Simulation summary

A (100)-oriented surface of Gd₂Os (space group #62) was studied in r2SCAN+rVV10 (remark: perhaps lowered by a distortion), where its surface energy equals 1.2 J/m².
A (100)-oriented surface of Be₁₅GaSn₁₆P₃₂ (space group #81) was studied in r2SCAN meta-GGA, where its surface energy equals 1.0 J/m².